Computed values

tetragonal C2 Ca3 In2 Zr3 [P-4m2] was studied in MACE-MPA-0 (machine-learned potential) (remark: without LO-TO splitting), where its maximum zone-center phonon frequency (no LO-TO splitting) equals 449 cm⁻¹.
Within SevenNet-l3i5 (machine-learned potential), tetragonal Mg2 O2 P1 Y1 [I4/mmm] (remark: without LO-TO splitting) is found to have a maximum zone-center phonon frequency (no LO-TO splitting) of 421 cm⁻¹.
Within SevenNet-0 (machine-learned potential), BeMg3Hg3Se7 [R3m] (remark: without LO-TO splitting) is found to have a maximum zone-center phonon frequency (no LO-TO splitting) of 505 cm⁻¹.
Within MACE-MPA-0 (machine-learned potential), HfZr2TiO8 [I-42m] (-1% biaxial strain in the (110) plane) (remark: without LO-TO splitting) is found to have a maximum zone-center phonon frequency (no LO-TO splitting) of 720 cm⁻¹.
Within LDA, orthorhombic Si5 Sn1 [Imm2] (remark: without LO-TO splitting) is found to have a maximum zone-center phonon frequency (no LO-TO splitting) of 507 cm⁻¹.
orthorhombic O8 Pb5 Zn3 [Imm2] was studied in SevenNet-0 (machine-learned potential) (remark: doubtful: it relaxed to a cell whose proportions differ from the given one's by over 8%; without LO-TO splitting), where its maximum zone-center phonon frequency (no LO-TO splitting) equals 528 cm⁻¹.
Within PBE, rhombohedral Li1 S2 Sc1 [R-3m] (under biaxial strain of -3% in the (0001) plane) (remark: without LO-TO splitting) is found to have a maximum zone-center phonon frequency (no LO-TO splitting) of 387 cm⁻¹.
Within PET-OMAD-S (machine-learned potential), hcp cadmium metal [P63/mmc] (remark: without LO-TO splitting) is found to have a maximum zone-center phonon frequency (no LO-TO splitting) of 102 cm⁻¹.